{"compound": "SrTiO3-based perovskite alloy with 1 Na on the Sr sublattice and 1 Nb on the Ti sublattice per 8 formula units", "system": "one quasi-random cell, stress-free, space group Cm", "method": "r²SCAN+rVV10", "remark": "not checked against measurements", "effective coordination number of Na": 10.4, "largest sodium shift from the ideal position [Å]": 0.17, "average bond length at the Ti sites [Å]": 1.947, "min. Ti bond length [Å]": 1.862, "effective coordination number of Ti": 5.8, "largest titanium shift from the ideal position [Å]": 0.13}